Q: What does r2SCANh give for Sr16Ti6IrNbO32 (P-1)?
A: The calculated E_gap with SO coupling is 1.69 eV, the crystal density is 5.41 g/cm^3 and the energy relative to competing phases is -4 meV/atom.

Task: estimate the HSE06 result for TlDy4In3Se8 (R-3m) (remark: 4f levels left out).
Answer: calculated E_gap with SO coupling 1.18 eV

Task: estimate the HSE06 result for Ca12Ga8Al3Si12AsN36 (P1).
Answer: calculated E_gap with SO coupling 3.56 eV

Q: What does HSE06 give for Lu4Ta12O35S (Cm)?
A: The calculated E_gap with SO coupling is 2.99 eV, the crystal density is 8.96 g/cm^3 and the energy relative to competing phases is 33 meV/atom.

Q: What does HSE06 give for Te20O41 (P1)?
A: The calculated E_gap with SO coupling is 3.68 eV.

Q: What does HSEsol give for Mg13GeTe7Se7 (R3)?
A: The calculated E_gap with SO coupling is 1.70 eV, the crystal density is 3.69 g/cm^3 and the energy relative to competing phases is 76 meV/atom.

Q: What does HSE06 give for ZnSc4Ga2GeS12 (P21)?
A: The calculated E_gap with SO coupling is 2.72 eV.

Q: What does r2SCANh give for CdAl16Sn7O32 (Pm)?
A: The calculated E_gap with SO coupling is 3.58 eV, the crystal density is 4.04 g/cm^3 and the energy relative to competing phases is 106 meV/atom.

Task: estimate the HSEsol result for Mg3Cd4Zn8SnSe16 (P-4m2).
Answer: calculated E_gap with SO coupling 0.66 eV, crystal density 5.01 g/cm^3 and energy relative to competing phases 63 meV/atom

Task: estimate the HSE06 result for AuSc17Ga6O36 (P1).
Answer: calculated E_gap with SO coupling 3.10 eV, crystal density 4.73 g/cm^3 and energy relative to competing phases 40 meV/atom

Q: What does r2SCANh give for IrZn16Ge8Si8As31 (P1)?
A: The calculated E_gap with SO coupling is 1.31 eV, the crystal density is 5.19 g/cm^3 and the energy relative to competing phases is 39 meV/atom.

Q: What does r2SCANh give for CuMg23Mo7ReN32 (Cm)?
A: The calculated E_gap with SO coupling is 2.59 eV, the crystal density is 3.95 g/cm^3 and the energy relative to competing phases is 8 meV/atom.